Calculations on monoclinic Mg4O7Zn3 (#12) with DFT-PBE yield a hole effective mass (harmonic mean over directions) of 1.463 m0, a Hill-averaged shear modulus G_H of 88.57 GPa, an aggregate Young's modulus Y (VRH) of 223.4 GPa, a ν_VRH of 0.261 and a polycrystalline longitudinal elastic wave velocity v_l of 7.492 km s⁻¹.

With DFT-PBE, we obtain for tetragonal Ca2CdO4Zn (#111) (remark: doubtful) a hole effective mass (harmonic mean over directions) of 2.615 m0.